orthorhombic CdMg2O4Zn (Amm2, #38), biaxially strained by +2.4% in the (001) plane; PBEsol; longest distance from Zn to its first shell of neighbours 2.054 Å; strain normal to the (001) plane -2.438 %
orthorhombic NiSn8Zn (C222, #21), biaxially strained by +0.75% in the (100) plane; PBE; longest distance from Zn to its first shell of neighbours 2.923 Å; strain normal to the (100) plane -0.565 %
monoclinic CdMgO4Zn2 (Cm, #8), ε_[010] = -3%, uniaxial; PBEsol; longest distance from Zn to its first shell of neighbours 2.019 Å; mean transverse strain 1.071 %
Cd3Hg3Zn2Se8 (Cmm2); PBEsol; longest distance from Zn to its first shell of neighbours 2.461 Å
monoclinic Mg2O3Zn (C2/m, #12), biaxially strained by -2% in the (010) plane; PBE; longest distance from Zn to its first shell of neighbours 2.165 Å; strain normal to the (010) plane 1.224 %
zeta phase FeZn13, biaxially strained by -0.8% in the (001) plane; PBEsol; longest distance from Zn to its first shell of neighbours 3.118 Å; strain normal to the (001) plane 0.656 %
monoclinic MgO3Zn2 (Cm, #8), biaxially strained by +2.4% in the (100) plane; PBEsol; longest distance from Zn to its first shell of neighbours 2.004 Å; strain normal to the (100) plane -2.734 %
orthorhombic S6SeZn7 (Imm2, #44); r2SCAN; longest distance from Zn to its first shell of neighbours 2.439 Å